{"formula": "a-SiO2 (4.1 OH/nm²)", "case": "band of the antisymmetric Si-Cl stretch of Cl bonded to Si (mixed with the motion of the slab's own bonds; the higher in wavenumber of 2 such; one mode per cell) at the reacting site after the step O-H* + SiCl4 → O-SiCl3* + HCl, 1.5 nm² supercell", "xc": "DFT (PBEsol)", "remark": "one small patch, and a learned potential made the glass; the product may have lower forms", "average length of the bonds undergoing the stretching vibration [Å]": 2.018}
{"formula": "clean Si(100)-p(2×2) with buckled dimers", "case": "band of the antisymmetric C-H stretch of CH3 bonded to N (the higher in wavenumber of 2 such; 2 modes per cell) at the reacting site after the step SiMe3(NMe2) → SiMe3* + NMe2*, 1.2 nm² supercell", "xc": "r2SCAN+rVV10", "remark": "the product may have lower forms", "average length of the bonds undergoing the stretching vibration [Å]": 1.093, "k∥ (Cartesian, interatomic, along the bond) [eV/Å²]": 29.5}